LuTiSn in I4/mmm, spin polarisation off / r2SCAN / density: 8.21 g/cm3 / E_coh per atom: 4.60 eV per atom / electronic DOS g(EF): 1.25 per eV per atom
Na3Nb3O6(BO3)2 in Cm / r2SCAN / density: 3.91 g/cm3 / energy relative to competing phases: 22 meV per atom / E_coh per atom: 6.14 eV per atom
MgPtF6 in R-3 / r2SCAN / density: 5.65 g/cm3 / energy relative to competing phases: -85 meV per atom / E_coh per atom: 4.01 eV per atom
Ni3SnSi2 in Cmc21 / r2SCAN / density: 7.05 g/cm3 / energy relative to competing phases: 67 meV per atom / E_coh per atom: 4.78 eV per atom / electronic DOS g(EF): 0.28 per eV per atom
sodium borohydride in P63mc / r2SCAN / density: 1.06 g/cm3 / energy relative to competing phases: 13 meV per atom / E_coh per atom: 3.14 eV per atom; vs observed: NaBH4 (phase not stated): density = 1.07 g/cm³ (298 K, cubic crystals)
chromium(II,III) fluoride in C2/c / r²SCAN+U / density: 3.70 g/cm3 / energy relative to competing phases: 10 meV per atom
LiMnI3 in R3c / r²SCAN+U+rVV10 / density: 4.78 g/cm3 / energy relative to competing phases: 39 meV per atom
Pr4Mn3GeO12 in P-1 / r²SCAN+U / density: 6.77 g/cm3
LiAgIn2Se4 in P2221 / r²SCAN+rVV10 / density: 5.12 g/cm3 / energy relative to competing phases: 2 meV per atom / E_coh per atom: 3.37 eV per atom
Sr2NiRhO6 in P21/c / r²SCAN+U / density: 5.98 g/cm3 / energy relative to competing phases: -2 meV per atom
Na3Cd2Cl7 in R-3m / vdW-DF3-opt2 / density: 2.84 g/cm3
FrCsSe2 in Imm2 / r2SCAN / density: 4.24 g/cm3 / energy relative to competing phases: 2 meV per atom
L12 HfPt3 / PBE / density: 19.29 g/cm3 / E_coh per atom: 6.83 eV per atom / electronic DOS g(EF): 0.05 per eV per atom
LaOSe in I41/acd / r²SCAN+rVV10 / density: 6.24 g/cm3 / energy relative to competing phases: 25 meV per atom / E_coh per atom: 6.13 eV per atom
Ca2C3 in Cmce / r2SCAN / density: 2.65 g/cm3 / E_coh per atom: 5.68 eV per atom
ZnVO2 in R-3m / r2SCAN / density: 6.27 g/cm3 / energy relative to competing phases: 239 meV per atom / E_coh per atom: 4.81 eV per atom
KSnP in P63mc / PBE / density: 3.44 g/cm3 / energy relative to competing phases: -38 meV per atom / E_coh per atom: 2.88 eV per atom
LaEuCoAl6 in F-43m / PBE / density: 4.84 g/cm3 / energy relative to competing phases: 63 meV per atom / E_coh per atom: 3.95 eV per atom / electronic DOS g(EF): 0.70 per eV per atom
Ru2ZrSn in Fm-3m / r2SCAN / density: 10.28 g/cm3 / E_coh per atom: 6.04 eV per atom / electronic DOS g(EF): 0.02 per eV per atom
Fe2Ga2TiN5 in P1 / r2SCAN / density: 5.30 g/cm3 / energy relative to competing phases: 117 meV per atom / E_coh per atom: 4.95 eV per atom
Tl4SnSe3S in Cc / r²SCAN+rVV10 / density: 7.38 g/cm3 / energy relative to competing phases: 10 meV per atom / E_coh per atom: 3.15 eV per atom
Ti6Ni16Si7 G-phase / r²SCAN+rVV10 / density: 6.99 g/cm3 / energy relative to competing phases: -72 meV per atom / E_coh per atom: 5.62 eV per atom / electronic DOS g(EF): 0.58 per eV per atom
YCo4Ni in P-6m2 / r2SCAN / density: 7.75 g/cm3 / E_coh per atom: 4.72 eV per atom / electronic DOS g(EF): 0.616 per eV per atom
BaRhSb in P-6m2 / r2SCAN / density: 6.82 g/cm3 / E_coh per atom: 4.13 eV per atom / electronic DOS g(EF): 0.97 per eV per atom
LaOsIrB2 in C2/c / r2SCAN / density: 11.73 g/cm3 / energy relative to competing phases: -37 meV per atom / E_coh per atom: 7.03 eV per atom / electronic DOS g(EF): 0.21 per eV per atom
TlBaLaCuO5 in Aem2 / r2SCAN / density: 7.75 g/cm3 / E_coh per atom: 4.99 eV per atom
MnFeCo4AlSi in P4/mmm / r2SCAN / density: 7.51 g/cm3 / energy relative to competing phases: 10 meV per atom / E_coh per atom: 4.81 eV per atom / electronic DOS g(EF): 0.24 per eV per atom
Rb2NaLuF6 in C2/m / r2SCAN / density: 4.78 g/cm3 / E_coh per atom: 4.79 eV per atom
potassium arsenite in Pbcm / PBE / density: 3.08 g/cm3 / energy relative to competing phases: -46 meV per atom / E_coh per atom: 4.06 eV per atom
La3Al in I4/mmm / PBE / density: 6.02 g/cm3 / energy relative to competing phases: 37 meV per atom / E_coh per atom: 4.20 eV per atom / electronic DOS g(EF): 1.47 per eV per atom; vs observed: La3Al (hexagonal, P63/mmc): density = 5.971 g/cm³ (X-ray density)
TiFe4As2 in P42/mnm / r2SCAN / density: 7.36 g/cm3 / energy relative to competing phases: 134 meV per atom / E_coh per atom: 4.36 eV per atom / electronic DOS g(EF): 0.63 per eV per atom
ReCoP in Pnma / r2SCAN / density: 13.04 g/cm3 / energy relative to competing phases: 82 meV per atom / E_coh per atom: 5.52 eV per atom / electronic DOS g(EF): 0.35 per eV per atom